r²SCAN run on Sb4S3Te3 (space group C2/m), (010) surface, 6.1 Å film (remark: doubtful: it includes the strain energy of another functional's geometry) finished: surface energy σ = 0.4 J/m^2
GGA-PBEsol run on Zr2CS MAX phase (space group P63/mmc, hexagonal), substitutional chlorine on the carbon site, 1/8 substitution finished: electronic density of states near the Fermi level (within about 0.4 eV) = 0.352 states/eV per atom
GGA-PBEsol run on Ti2GeSi3 (space group C2, monoclinic), neutral silicon antisite on the titanium site (next to 3 Ge and 7 Si), 36-atom host supercell finished: electronic density of states near the Fermi level (within about 0.4 eV) = 0.395 states/eV per atom
PBEsol+D3(BJ) run on β-Si3N4(0001) slab (space group P63/m, hexagonal), 4.4-Å-thick slab (remark: doubtful: it includes the strain energy of another functional's geometry) finished: surface energy σ = 3.4 J/m^2; vs observed: Si3N4 (phase not stated): mean surface energy 1.8 J/m² (clean powder surface)
PET-OMat-S (machine-learned potential) run on tantalum niobium carbide (Ta2NbC3) (space group Immm, orthorhombic) finished: frequency of the lowest Γ-point optical mode (negative values denote imaginary frequencies) = 106.6 1/cm
LAK run on SrSi2 (space group P4132), (001) surface, 8.1 Å film (remark: doubtful) finished: workfunction = 3.6 eV
PBE0@PBE run on GaAlN2 (space group Cm) finished: calculated band gap Eg = 4.7 eV
GGA-PBEsol run on alpha-HgNa(001) slab, 8.0-Å-thick slab finished: electronic density of states near the Fermi level (within about 0.2 eV) = 0.392 states/eV per atom
GGA-PBEsol run on diamond cubic Si (space group Fd-3m), (111) surface, 15.8 Å film, hydrogen-capped finished: IP = 4.7 eV
GGA-PBE run on SnGe4SiN8 (space group Pm, monoclinic), neutral hydrogen interstitial, pure-element reservoirs, 28-atom supercell finished: defect formation enthalpy ΔHf = 1.0 eV
GGA-PBE run on Al3BP4(010) slab (space group Cm, monoclinic), 7.4-Å-thick slab finished: average nearest-neighbor distance ⟨dNN⟩ = 2.156 Å, film thickness (nucleus to nucleus) = 6.640 Å, smallest interatomic separation = 1.922 Å
GGA-PBE run on Al2GaAsSb2 (space group P3m1, trigonal) finished: formation energy = -0.2 eV per atom
PET-OMAD-S+D3(BJ) (machine-learned potential) run on SnGeBi4Te8 (space group Cm, monoclinic) finished: formation energy = -0.2 eV per atom
GGA-PBE run on BiSbSe3, substitutional titanium on the bismuth site in a sheet, 1/4 substitution (remark: doubtful) finished: workfunction = 4.4 eV
GGA-PBE run on RhPt2 (space group P-3m1), neutral Pt vacancy, under +1.5% of biaxial strain in the (0001) plane ({111} on the underlying cubic axes), 27-atom cell, Rh-rich finished: defect formation enthalpy ΔHf = 1.1 eV
SevenNet-l3i5 (machine-learned potential) run on fluorite-type TiH2, substitutional fluorine on the hydrogen site, 1/16 substitution finished: energy of substitution = -2.9 eV